Formula  Symmetry  System  Theory  Remark  Surface energy [J/m2]
trigonal LaAg4Sc3S8 (02-21) surface  P3m1, No. 156  -  DFT-r2SCAN  -  0.5
rhombohedral Co3Ge2 (01-12) surface  R-3m, No. 166  -  DFT-r2SCAN  -  1.4
cubic CaY2O4 (111) surface  Fd-3m, No. 227  -  DFT-r2SCAN  -  1.6
tetragonal Ca4Mg5V6O24 (001) surface  I4122, No. 98  -  DFT-r2SCAN  perhaps lowered by a distortion  0.9
orthorhombic Na7O2(PO4)  Pna21, No. 33  (100) face  DFT-r2SCAN  -  0.4
cubic MgPd2Al (111) surface  Fm-3m, No. 225  -  DFT-r2SCAN  -  1.5
orthorhombic ordered Ga0.5Al0.5N (210) surface  Pna21, No. 33  -  DFT-r2SCAN  -  2.2
monoclinic NdTe3 (10-3) surface  P21/m, No. 11  -  r2SCAN+D4  -  0.2